Computed values

According to r2SCAN+D3(BJ), an atomically thin sheet of ordered InTe₀.₅S₀.₅ (remark: doubtful: it includes the strain energy of another functional's geometry) has an energy of formation of -0.52 eV per atom. According to DFT-PBE, ordered Sb₂Se₀.₅Te₂.₅ (#12) (remark: doubtful: it includes the strain energy of another functional's geometry) has an energy of formation of -0.12 eV per atom. At the PET-OMat-S (machine-learned potential) level, MoCoNiSi₃ (#160) shows an energy of formation of -0.25 eV per atom. At the DFT (r2SCAN) level, SrCo₂As₂ (#139) (remark: doubtful: it includes the strain energy of another functional's geometry) shows an energy of formation of -0.63 eV per atom. According to r2SCAN+D4, Ga3Al2NP4 (R3m) (remark: doubtful: it includes the strain energy of another functional's geometry) has an energy of formation of -0.52 eV per atom. At the PET-OMat-S (machine-learned potential) level, ordered Zn₀.₂Cd₀.₈S₀.₈Te₀.₂ (#119) shows an energy of formation of -0.61 eV per atom. According to SCAN, SnGeSi₄O₁₂ (#5) (remark: doubtful: it includes the strain energy of another functional's geometry) has an energy of formation of -2.57 eV per atom. According to DFT (LDA), an atomically thin sheet of ZrSnS₂Se₂ (#10) (number of layers: 1) has an energy of formation of -0.88 eV per atom. At the DFT-PBEsol level, ordered NiGe₀.₅Si₀.₅ (#11) (remark: doubtful: it includes the strain energy of another functional's geometry) shows an energy of formation of -0.44 eV per atom. At the PET-OMat-S+D3(BJ) (machine-learned potential) level, ordered InP₀.₅As₀.₅ (#122) shows an energy of formation of -0.17 eV per atom. At the DFT (r2SCAN) level, Sn₃PbSe₃S (#123) shows an energy of formation of -0.46 eV per atom. According to r2SCAN+D3(BJ), SnGeS4 (P3m1) has an energy of formation of -0.43 eV per atom.